Computed values

Q: What does GGA-PBEsol give for tungsten substituting for aluminum (W_Al) in rhombohedral lanthanum aluminate (on 1 of 8 sublattice sites)?
A: The substitutional energy is 6.0 eV.

Task: estimate the HSE06 result for titanium substituting for scandium (Ti_Sc) in In3Sc2La in P4/mmm, #123 (on 1 of 8 sublattice sites).
Answer: substitutional energy 1.2 eV

Q: What does r2SCAN+rVV10 give for bismuth substituting for molybdenum (Bi_Mo) (site 1 of 2) in MoWSeTe3 in P3m1, #156 (on 1 of 6 sublattice sites)?
A: The substitutional energy is 4.0 eV.

Task: estimate the SOGGA result for I substituting for Te (site 1 of 2) in Hg5S2Te3 in F222 (1 in 9).
Answer: substitutional energy -0.1 eV

Task: estimate the r²SCAN result for zinc substituting for iridium (Zn_Ir) in D019 Ir3W (on 1 of 18 sublattice sites).
Answer: substitutional energy 0.9 eV

Task: estimate the r2SCAN+SOC result for Cd substituting for Au in Sc4Ir2Au in R-3m (1 in 4).
Answer: substitutional energy 1.3 eV

Task: estimate the GGA-PBEsol result for lithium substituting for magnesium (Li_Mg) in cubic magnesium germanide (on 1 of 32 sublattice sites).
Answer: substitutional energy -0.1 eV

Q: What does r2SCAN+rVV10 give for V substituting for Mo in Mo3Zn in Pm-3n (1 in 24) (remark: doubtful: it includes the strain energy of another functional's geometry)?
A: The substitutional energy is -0.1 eV.

Task: estimate the PET-OMat-S+D3(BJ) (machine-learned potential) result for manganese substituting for mercury (Mn_Hg) in metacinnabar (mercury sulfide) (on 1 of 16 sublattice sites).
Answer: substitutional energy -1.0 eV

Q: What does SCAN+rVV10 give for niobium substituting for tantalum (Nb_Ta) (site 3 of 3) in WTa3O6 in R3, #146 (on 1 of 12 sublattice sites) (remark: doubtful: it includes the strain energy of another functional's geometry)?
A: The substitutional energy is -1.2 eV.

Q: What does TM give for gallium substituting for antimony (Ga_Sb) in Hf2GeSb in R3m, #160 (on 1 of 13 sublattice sites) (remark: doubtful: it includes the strain energy of another functional's geometry)?
A: The substitutional energy is 1.7 eV.

Task: estimate the r2SCAN+rVV10 result for P substituting for As (4-fold site) in Ca2TiRh4As3 in P-4m2 (1 in 9).
Answer: substitutional energy -0.3 eV

Task: estimate the r2SCAN+rVV10+SOC result for antimony substituting for germanium (Sb_Ge) in cubic inverse perovskite Ca3GeO (on 1 of 8 sublattice sites) (remark: doubtful).
Answer: substitutional energy -0.8 eV

Task: estimate the PET-OMat-S (machine-learned potential) result for Ag substituting for Ni (4-fold site) in Y2RuNi3Si4 in P-4m2 (1 in 12).
Answer: substitutional energy 1.4 eV

Q: What does r²SCAN give for aluminum substituting for mercury (Al_Hg) in Ag2HgI4 (silver tetraiodomercurate) in P-42m, #111 (on 1 of 4 sublattice sites)?
A: The substitutional energy is -0.3 eV.

Task: estimate the MS-PBEl result for Ni substituting for Zn in ZnTe in P6422 (1 in 12) (remark: doubtful: it includes the strain energy of another functional's geometry).
Answer: substitutional energy 1.1 eV

Task: estimate the HSE06 result for arsenic substituting for phosphorus (As_P) in TaPO5 in P4/nmm, #129 (on 1 of 8 sublattice sites) (remark: doubtful: it includes the strain energy of another functional's geometry).
Answer: substitutional energy 4.2 eV

Task: estimate the r²SCAN result for rhodium substituting for tin (Rh_Sn) in stannite-type copper cadmium tin selenide (on 1 of 4 sublattice sites).
Answer: substitutional energy 1.4 eV

Task: estimate the r²SCAN result for Nb substituting for Cd in CdIn2O4 in I41/amd (1 in 4).
Answer: substitutional energy 0.0 eV

Q: What does GGA-PBEsol give for molybdenum substituting for scandium (Mo_Sc) (11-fold site) in RuSc6Te2 in P31m, #157 (on 1 of 18 sublattice sites)?
A: The substitutional energy is 2.0 eV.

Q: What does r2SCAN+rVV10 give for ruthenium substituting for tin (Ru_Sn) in stannite-type CZTS (on 1 of 4 sublattice sites)?
A: The substitutional energy is 1.2 eV.

Task: estimate the N12 result for Te substituting for Sb (site 3 of 4) in In6PAsSb4 in P1 (1 in 8) (remark: doubtful).
Answer: substitutional energy -0.1 eV

Task: estimate the optB88-vdW result for zinc substituting for aluminum (Zn_Al) (site 2 of 4) in Al7P2As5 in I-4m2, #119 (on 1 of 14 sublattice sites) (remark: doubtful: it includes the strain energy of another functional's geometry).
Answer: substitutional energy 1.5 eV

Task: estimate the r2SCAN+SOC result for scandium substituting for tantalum (Sc_Ta) in Ta2Ti2C3 in P-1, #2 (on 1 of 8 sublattice sites) (remark: doubtful: it includes the strain energy of another functional's geometry).
Answer: substitutional energy -0.1 eV